Calculated properties

| compound | case | theory | remark | electronic adsorption energy ΔE_ads, exothermic negative [eV] |
|---|---|---|---|---|
| pyridine adsorbed on fluorinated α-Al2O3(1-102), with 8.2 terminal F and 8.2 bridging F per nm² | 0.82 intact molecules per nm² | RPBE-D3//r2SCAN+rVV10 | not checked against measurements; the surface is metastable, as it has a lower form; a bond of the surface opens | -2.25 |